First-principles data

We ran HSE06 on r2SCAN geometries on crystalline InGaZnO<sub>4</sub> (R3m) at a substitutional Sn doping level of 1.4×10²¹/cm³ (In-site fraction 11.1%) (crystal with Ga and Zn in separate layers, periodic array of neutral dopants, at the undoped r2SCAN lattice, no spin-orbit coupling) (remark: not checked against measurements) and found that its number of conduction electrons per impurity atom is 1 and its calculated band gap E<sub>g</sub> of the undoped host is 2.995 eV.
We ran TASK on r2SCAN geometries on InAs (F-43m) with Sn on 6.25% of the In sites (1.1×10²¹ cm⁻³) (periodic array of neutral dopants, at the undoped r2SCAN+rVV10 lattice, no spin-orbit coupling) (remark: not checked against measurements) and found that its number of conduction electrons per impurity atom is 1.